{"compound": "MgHgSn2As4", "space_group": "I-4", "system": "(110) surface", "method": "r2SCAN+rVV10", "γ_surf [J/m2]": 0.7}
{"compound": "Ti₄TaAl₃", "space_group": "I4/mcm, tetragonal", "system": "(111) surface", "method": "DFT-r2SCAN", "γ_surf [J/m2]": 2.0}